DFT results

compound, space group, case, functional, remark, result
HfCoGe2, "P4/nmm, No. 129", -, PBEsol, -, density of states N(E) averaged over approximately EF ± 0.2 eV 0.524 states/eV per atom; modulus of rigidity (Hill average) 84.52 GPa; VRH-averaged elastic modulus E 212.3 GPa; single-crystal elastic constant C11 235.5 GPa; single-crystal elastic constant C12 100.3 GPa; single-crystal elastic constant C13 108.9 GPa
Mg3Hf4Zr2, "P-1, No. 2", at 4 gigapascals, SG4, -, density of states N(E) averaged over approximately EF ± 0.2 eV 0.582 states/eV per atom
SnGe3S4, "Pm, No. 6", "+2.4% biaxial strain parallel to (001), zero out-of-plane strain", r2SCAN+rVV10, -, mean distance to the closest neighbouring atom 2.458 angstrom; smallest first-neighbour distance of tin 2.620 angstrom; distance from tin to the furthest atom in its first coordination sphere 2.641 angstrom
CsGeSbCl6, P312, -, r2SCAN, -, calculated density 2.763 g/cm3; mean distance to the closest neighbouring atom 2.765 angstrom; lattice parameter along the a axis 6.919 angstrom; unit cell dimension c 7.828 angstrom; average distance from the Cl site to its 2 nearest neighbors 2.677 angstrom
Mg3BN3, "P4/mmm, No. 123", at 15 gigapascals, PBEsol, -, min. optical phonon freq. at Γ (imag. as negative) 140.3 1/cm
Au3AgZn2, "P4/mmm, No. 123", -, LDA, without LO-TO splitting, highest Γ-point phonon frequency 191 1/cm
Mg2SbN, R-3m, -, PET-OMat-S (machine-learned potential), -, modulus of rigidity (Hill average) 43.19 GPa; VRH-averaged elastic modulus E 106.3 GPa; single-crystal elastic constant C11 179.0 GPa; single-crystal elastic constant C12 94.67 GPa; single-crystal elastic constant C13 -23.92 GPa; single-crystal elastic constant C33 165.2 GPa
Pb3Hg2ZnS6, "P3m1, No. 156", -, r2SCAN, without LO-TO splitting, highest Γ-point phonon frequency 304 1/cm
SiAsS, "P-1, No. 2", -, rVV10, -, atomic volume 24 Å^3/atom
Sr5Mg, "R32, No. 155", -, HSE12, -, theoretical band-gap energy 0.0 eV
Ba3SiO5, "P-43m, No. 215", -, AM05, -, theoretical band-gap energy 3.2 eV
β-Sn, -, -1.2% [100] uniaxial strain, TPSS, -, density of states N(E) averaged over approximately EF ± 0.2 eV 0.476 states/eV per atom; Fermi-surface average of vF 12.74 10⁵ m/s; stress along the uniaxial loading direction (positive for tension) 0.362 GPa